Q: What does rVV10 give for C18H10F2N2O4 (P21/c)?
A: The mean radius of the first coordination shell around the fluorine site is 1.371 angstrom.

Q: What does rVV10 give for C5F2BrI2N (P21/c)?
A: The mean radius of the first coordination shell around the fluorine site is 1.350 angstrom.

Q: What does r2SCAN+D3(BJ) give for C24F16N2 (No. 14)?
A: The mean radius of the first coordination shell around the fluorine site is 1.329 angstrom.

Q: What does rVV10 give for C8H2F4O4 (No. 12)?
A: The mean radius of the first coordination shell around the fluorine site is 1.355 angstrom.